When a Si atom (in SiH3; bonded to 3 H, and to O of the surface) of the adsorbed product of the step O-H* + SiH3(NiPr2) → O-SiH3* + HNiPr2 on hydroxylated (0001) surface of hexagonal La$_{2}$O$_{3}$ with 10.0 OH groups per nm² (at a coverage of 0.83/nm²) is calculated with r2SCAN ΔSCF on r2SCAN+rVV10 geometries (remark: not checked against measurements; one of several forms of this termination; the surface is metastable, as it has a lower form; the product may have lower forms), the ΔE$_{IS}$(Si 2p3/2) vs. Si bonded to 3 H and N in gaseous SiH$_{3}$(NiPr$_{2}$) is -0.33 eV.

When a Si atom (in C3H7Cl2Si; bonded to C and 2 Cl, and to O of the surface) of reacted Si(nPr)Cl3 (split into C3H7Cl2Si (on Cu and O) and Cl (on Cu)) on bare Cu2O(111) (coverage 0.81 per nm²) is calculated with r2SCAN ΔSCF on r2SCAN+rVV10 geometries (remark: not checked against measurements; another termination may be more stable; the surface is metastable, as it has a lower form; includes a rearrangement of the slab; other products may be lower), the initial-state part of the Si 2p3/2 shift (relative to Si bonded to C and 3 Cl in gaseous Si(nPr)Cl3) is 0.58 eV.